Calculated properties

compound	symmetry	functional	E_form [eV per atom]	observed
K4InCl5	C2/m	r²SCAN+rVV10	-2.01	-
Al₂Pd₉Te	P4/mmm	r²SCAN	-0.47	-
Cu₃K₃P₂	R3̄m	r²SCAN	-0.42	-
Cu₂Y₃Zn	P4/mmm	r²SCAN	-0.28	-
La₂ScY₆	P6̄m2	r²SCAN	0.09	-
PtAu3	P-6m2	r²SCAN	0.03	-
Ge₆Ir₇Ti₄	Im3̄m	r²SCAN	-0.64	-
Ca₂MgPt₄Sb₃	P4̄m2	r²SCAN	-0.86	-
Ca₂F₉HgK₃	P3̄m1	r²SCAN	-3.16	-
I₈Na₂NpPb	P2/m	r²SCAN+U	-1.12	-
AgCrGa₂Rh₄	P4/mmm	r²SCAN	-0.37	-
AgBa₅Pd₂	I4/mcm	r²SCAN	-0.38	-
Ba₂Ga₃Pt₄Sb	P4̄m2	r²SCAN	-0.88	-
C₂₀H₁₀F₂N₂O₂	P2₁/c	r²SCAN+rVV10	-0.22	-
GeMg₂Sc	P4/mmm	r²SCAN	-0.38	-
Tl3Mn2UTe6	C2/m	r²SCAN+rVV10	-0.57	-
CsRbNa2Cl4	P2/m	r²SCAN+rVV10	-2.17	-
NiRhSnY	F4̄3m	r²SCAN	-0.59	-
Cs2MnGaS4	Fddd	r²SCAN+rVV10	-1.19	-
LiMn₃S₆	C2/m	r²SCAN	-0.92	-
Bi₂NiPdSc₂	Pm	r²SCAN	-0.80	-
CrNp₃Rb₃Se₈	R3̄m	r²SCAN+rVV10	-1.55	-
KPaSe₄	Cmme	r²SCAN+rVV10	-1.30	-
CoIr₂	P6̄2m	r²SCAN	0.09	-
AsRu₅Sc₆	Immm	r²SCAN	-0.70	-
Cs₂IrO₄Rb₂	C2/m	r²SCAN	-1.34	-
IrSnZr	P6̄2m	r²SCAN	-0.81	-
Al₂MnO₂₄P₆Sb₂	P2₁/c	r²SCAN+U	-2.46	-
ILa₂Ni₂	P6̄m2	r²SCAN+rVV10	-0.77	-
AgNbSe₄Tl₂	Fddd	r²SCAN+rVV10	-0.60	-
Na₂SO₃ (sodium sulfite)	P3̄	r²SCAN	-1.81	formation enthalpy = -1100.8 kJ/mol, or -1.9015 eV/atom (298 K)
C₂La₂Mo	P4₂/mnm	r²SCAN	-0.27	-